{"compound": "sulvanite copper niobium sulfide", "method": "DD-r²SCANH with spin-orbit coupling", "calculated band gap [eV]": 2.8}
{"compound": "BaMg2Si2O7", "space_group": "C2/c", "method": "DD-r²SCANH with spin-orbit coupling", "excess of the least direct gap over the band gap by DD-r2SCANH [eV]": 0.14}
{"compound": "NaMnAs", "space_group": "P4/nmm", "system": "transition: Néel", "method": "PBE linear response, Monte Carlo", "Néel temperature by linear response [K]": 355}
{"compound": "Sr2Rh2Sn", "space_group": "Fdd2", "method": "r²SCAN", "bulk modulus [GPa]": 51}